Task: estimate the DFT-r2SCAN result for Ta₃NbC₅ (Cm).
Answer: enthalpy of formation -0.25 eV per atom

Q: What does DFT-HSE06 give for Na2Hg2GeSn (P-6m2)?
A: The enthalpy of formation is -0.08 eV per atom.

Q: What does OFR2 give for W2Ru7Co (P3m1) (remark: doubtful: it includes the strain energy of another functional's geometry)?
A: The enthalpy of formation is 0.09 eV per atom.

Q: What does AM05 give for silver indium diselenide (P4₂/m)?
A: The enthalpy of formation is -0.29 eV per atom.
When AgInSe2 (I-42d) is measured, the formation enthalpy is -241.8 kJ/mol.

Q: What does DFT-PBEsol give for TaRuAgAl (F-43m)?
A: The enthalpy of formation is -0.09 eV per atom.

Task: estimate the optPBE-vdW result for yttrium zirconate (C2/m) (remark: doubtful: it includes the strain energy of another functional's geometry).
Answer: enthalpy of formation -3.69 eV per atom
As measured, Y2Zr2O7 (Fm-3m) has a formation enthalpy of -985.18 kcal/mol (298 K).

Task: estimate the MACE-MPA-0 (machine-learned potential) result for Cs₂YbBrCl₃ (Cmmm).
Answer: enthalpy of formation -2.31 eV per atom

Q: What does DFT-HSE06 give for AgZnGaS₃ (Cm)?
A: The enthalpy of formation is -0.71 eV per atom.